bare Cu(111), reaction CoCp(CO)2 → Co(C5H5)(CO)* + CO* (CoCp(CO)2 = dicarbonyl(cyclopentadienyl)cobalt), 0.88 nm² cell; r²SCAN+rVV10 (remark: a structure isn't fully relaxed); Co–C separation at the saddle point for the bond that breaks 2.42 Å; lower bound on the imaginary frequency along the reaction coordinate at the transition state 210 cm-1